At the optB88-vdW//rev-vdW-DF2 level, an adlayer of CoCp on Co(0001) (0.85 nm² of surface per periodic cell) (remark: not checked against measurements; lies above a mixture of thinner and denser layers in rev-vdW-DF2) shows an average formation energy per adsorbed species at 2.4 per square nanometre, referred to solid cobalt and the gases CH4 and H2 of 5.28 eV.
At the r2SCAN+rVV10 level, B-substituted wurtzite GaN (8.33% cation-site substitution) ((0001) film, +1% biaxial strain, Ga44B4N48 SQS cell, homogeneous polarization switching via the h-BN-like structure) (remark: this method missed its lab check; real films switch at far lower fields) shows a theoretical intrinsic coercivity from the steepest slope of the polarization-reversal path, forward of 37.9 MV/cm and an intrinsic coercive field from max. dE/dP along the path, backward switching of 38.4 MV/cm.
According to r2SCAN, an O vacancy with added N near the interface of SiO2 on Si3N4 (in the amorphous Si3N4, 0.2 Å away from interface 1) (remark: one site in one model; not checked against measurements) has a DFT reaction energy of passivation against N2 molecules, E_F at mid-gap in amorphous Si3N4 (negative values exothermic) of -1.57 eV and a reaction energy of passivation by NH3 with release of 3/2 H2, Fermi level at midgap of amorphous Si3N4 (negative = exothermic) of -0.58 eV.
At the transition-state theory on PBE0-D3(BJ) level, the gas-phase reaction PH3 + HF → PH2F + H2 (remark: not checked against measurements; the barrier from the reactants' complex may be much higher) shows a log10 of the pseudo-first-order rate constant in s⁻¹ at 100 Pa of co-reactant and 200 °C of -23.5, a log10 of the pseudo-first-order rate constant in s⁻¹ at 100 Pa of co-reactant and 300 °C of -18.7 and a log10 of the pseudo-first-order rate constant in s⁻¹ at 100 Pa of co-reactant and 400 °C of -15.3.
At the r2SCAN + Boltzmann transport with a constant mean free path level, WC-type molybdenum monocarbide (crystal structure from r2SCAN) (remark: not checked against measurements) shows a Δρ_⊥/ρ_0 (orbital, averaged over three axes, Bλ = 100 T·nm) of 0.39 %, a Δρ_⊥/ρ_0 (orbital, averaged over three axes, Bλ = 1000 T·nm) of 25 %, an orbital magnetoresistance with field parallel to current (average of three axes, B times mean free path = 100 T nm) of 0.023 % and an orbital magnetoresistance with field parallel to current (average of three axes, B times mean free path = 1000 T nm) of 0.71 %.
According to RPBE//rev-vdW-DF2, the reaction SiCl2I* → SiCl2* + I* on Si-terminated PtSi(011) (axes b < a < c) (remark: not checked against measurements) has a surface reaction energy ΔE, each adsorbate in its own cell of -0.25 eV.
At the LAK on r2SCAN geometries level, a Ga atom (bonded to 5 O at 1.86 to 2.09 Å) in amorphous In-Ga-Zn oxide (In:Ga:Zn = 2:1:2) (defect-free, quenched sample 1) (remark: such values missed their lab check; a learned potential made the glass) shows a C_Q(⁷¹Ga) of 26.6 MHz.
At the HSE06 level, the fluorine interstitial (F_i) in bixbyite indium oxide (charge 0, spin 1/2, about C1 symmetry, nucleus: In with 6 O at 2.11 to 2.24 Å, 4.64 Å from the atom with the most spin) shows a NQCC of ¹¹⁵In of 113 MHz, a quadrupolar asymmetry parameter η_Q of 0.89, a Voronoi spin population of the atom of 0.000 electrons, a s contribution to the site's PAW-sphere spin magnetisation of -0.001 electrons and a d-orbital spin population in the atom's PAW sphere of 0.001 electrons.
According to r2SCAN+rVV10 on r2SCAN geometries, cleavage on the (100) plane of HfO2 in P21/c (baddeleyite structure, axes a < b < c, β = 100°, cut between atomic planes 0.72 Å apart, with O outermost on both sides) (remark: not checked against measurements) has a relaxed work of separation W_sep in the 1×1 surface cell (both surfaces combined) of 4.38 J m⁻², an unrelaxed work of separation (both surfaces combined) of 5.44 J m⁻² and a peak cohesive stress in unrelaxed cleavage, approximated by the stress at r2SCAN's peak-stress opening of 42.2 GPa.
According to r2SCAN+rVV10, the etch reaction InF3(s) + 2 H2(g) → InH2F(g) + 2 HF(g) of InF3(s) in R-3c has an overall reaction energy per atom removed of 4.24 eV.
At the RPBE level, Ni5Al3 in Cmmm, no. 65 (cell chosen so that a < b) shows a cell parameter a of 6.713 Å, a lattice constant b of 7.5512 Å and a c-axis length of 3.7983 Å.
At the r2SCAN level, the boron–gallium complex (B_Si–Ga_Si) in alpha-quartz silica (charge -1, C1 symmetry, atom: the defect's B, with 4 O as neighbours) shows a highest single-atom vibrational wavenumber with all other atoms frozen of 902 1/cm, a ν̃_E (intermediate-stiffness axis, all other atoms fixed) of 773 1/cm and an Einstein wavenumber along the softest principal axis (all other atoms fixed) of 661 1/cm.
At the r2SCAN+rVV10//rev-vdW-DF2 level, the reaction CH3C(CH)OH* → CH3C(CH)O* + H* on Al/Co-terminated CoAl(110) (remark: the same calculation in rev-vdW-DF2 missed its lab check; the slab's lower magnetic state isn't used) shows an E_a from the adsorbed reactant of 0.47 eV.
At the r2SCAN+rVV10 level, a surface Cu atom (bonded to H and 9 Cu, and to Si of the adsorbate; 0.1 Å above the adsorbate-free surface's top heavy atom) beside reacted SiH3(NiPr2) (split into C6H16NSi (on Cu) and H (on Cu)) on bare Cu(111) (coverage 1.14 per nm²) (remark: other products may be lower) shows an internuclear distance of the copper-hydrogen bond of 1.68 Å, a smallest bond length d(Cu–Cu) of 2.51 Å, a largest bond length d(Cu–Cu) of 2.59 Å and a Cu(surface)-Si(adsorbate) bond distance of 2.36 Å.
According to B2GP-PLYP-D3(BJ)//ωB97X-D3(BJ), the gas-phase dissociative ionization e⁻ + HfCpH → HfCp⁺ + H + 2 e⁻ (remark: not checked against measurements; a ground state's spin is unsure; a structure keeps a stray imaginary mode) has a 0 K thermochemical threshold energy of 8.96 eV.
According to ωB97M-V//ωB97X-D3(BJ), the gas-phase dissociative electron attachment e⁻ + RuCl2(CO)3 → RuCl(CO)3 + Cl⁻ (remark: not checked against measurements) has a 0 K thermochemical threshold energy of -0.70 eV.